- α-cristobalite SiO₂ (101) with silanol number αOH = 4.9 nm⁻² (single silanols), surface O atom (bonded to H and Si, and to Al of the adsorbate; donating an H bond to O; level with the adsorbate-free surface's top heavy atom) beside intact adsorbed Al(OMe)3, areal coverage of 0.61 per square nanometer: PBEsol ΔSCF on r2SCAN+rVV10 geometries (remark: its lab check passed, but had no case like this) O 1s XPS peak position on a binding-energy scale zeroed at the adsorbate-free surface's vacuum level and calibrated with one measured line 539.89 eV, O 1s chemical shift referenced to the substrate's own O 1s line 1.95 eV
- Al(N(CH3)2)Cl2 adsorbed on Al/Ni-terminated NiAl(110): detailed balance with unit sticking on RPBE//rev-vdW-DF2 (remark: the same calculation in rev-vdW-DF2 missed its lab check on binding energies) log10 of the thermal desorption rate constant k_des in s⁻¹ at 200 °C 9.2, log10 of the thermal desorption rate constant k_des in s⁻¹ at 300 °C 10.7, log10 of the thermal desorption rate constant k_des in s⁻¹ at 400 °C 11.7
- transition state for MoOCl₄ + HOSiH₂OSiH₂OH → MoO(OSiH₂OSiH₂OH)Cl₃ + HCl in the gas phase, singlet path; path: proton relay through the neighboring OH; second reactant: a molecular model of a pair of neighbouring silanols; surface modeled: silica: ωB97X-D3(BJ) length of the developing molybdenum–oxygen bond 2.04 angstrom, MBO(Mo···O) for the bond being formed 0.55, length of the developing hydrogen–chlorine bond 1.85 angstrom, MBO(H···Cl) for the bond being formed 0.28, length of the developing hydrogen–oxygen bond 1.10 angstrom, MBO(H···O) for the bond being formed 0.68
- *Al(CH₃)₂Br → *Al(CH₃)Br + *CH₃ on the Al-terminated (110) facet of Al₃Ta: r2SCAN+rVV10//rev-vdW-DF2 (remark: this method puts whole depositions too far uphill) ΔE_rxn (species adsorbed separately) 0.36 eV
- hydrogenated amorphous silicon, with 10% H (modelled as H12Si108), reaction Si-Si + H2O → Si-OH + H-Si of one molecule with one Si-Si bond, at one 2.43 Å bond picked for a low transition state and for a low product, with the attacked Si bonded to 4 Si, and the leaving Si to 4 Si at angles of 62°, 91° and 119° to the bond: r2SCAN on r2SCAN+rVV10 geometries (remark: barely checked against measurements; a learned potential made the glass; probably about 0.2 eV too low, to judge by coupled cluster on molecules; the highest of 2 saddles) Ea (from the molecule's lowest state next to the bond) 0.54 eV
- C-substituted SiGe (F-43m, 1.56% C occupancy on the Ge site, 3.7×10²⁰ cm⁻³), chemically ordered alloy, periodic neutral impurities, r2SCAN lattice of the undoped host, spin-orbit coupling neglected: LAK on r2SCAN geometries (remark: not checked against measurements) calculated Eg (undoped host) 1.111 eV
- gas-phase reaction Ti(NEtMe)4 + H2S → Ti(NEtMe)3(SH) + HNEtMe: transition-state theory on PBE0-D3(BJ) (remark: not checked against measurements; a lower saddle may have been missed; the barrier from the reactants' complex may be much higher) log10 of the rate per molecule in s⁻¹ at a co-reactant partial pressure of 100 Pa and 200 °C 1.8, log10 of the rate per molecule in s⁻¹ at a co-reactant partial pressure of 100 Pa and 300 °C 1.8, log10 of the rate per molecule in s⁻¹ at a co-reactant partial pressure of 100 Pa and 400 °C 1.8
- bare NiSi(010), in the setting Pnma, whose b is the shortest axis, C atom (in CH3; bonded to 3 H, and to Si of the surface) of reacted AlHMe2 (split into CH4Al (on Ni and Si) and CH3 (on Si)), coverage 0.89 per nm²: r2SCAN on r2SCAN+rVV10 geometries (remark: the thin slab distorts; the surface is metastable, as it has a lower form; other products may be lower) ground-state Bader charge of C -0.79 e, Bader charge on core-ionised C, counting the hole's positive charge -1.42 e, core-hole-induced increase in the adsorbate's Bader electron count (overestimates CT) 0.41
- Σ3 (110)/(114)[1-10] asymmetric tilt grain boundary in L12 Al3Sc: DFT-r2SCAN (remark: not checked against measurements; a lower structure may exist) work of separation 2.47 J m-2
- TiC (titanium carbide) [Fm-3m], H at a vacancy trap on the C sublattice, nearest neighbors of H: 6 Ti: DFT-r2SCAN minimum H-Ti distance 2.28 angstrom, H offset from the closest perfect-lattice C position (a vacancy) 0.00 angstrom
- amorphous In-Zn-O with In:Zn = 1:1, In atom (bonded to 6 O at 2.13 to 2.36 Å), quenched structure 2, no defects: HSE06 on r2SCAN geometries (remark: such values missed their lab check, which had only other elements; a learned potential made the glass) indium-115 quadrupolar coupling C_Q -217 MHz
- reaction hfac* + O* → CF3C(O)CC(CF3)O* + OH* on Cu(111), hfac: hexafluoroacetylacetonate: optB88-vdW//rev-vdW-DF2 (remark: not checked against measurements) ΔE_rxn (species adsorbed separately) -0.12 eV